Calculated properties

Fr3As2Cl9 in Pnma / DFT (r2SCAN) / net spin moment: 0.00 μB per atom
NiZr2S4 in Cm, No. 8 / DFT (r2SCAN) / net spin moment: 0.00 μB per atom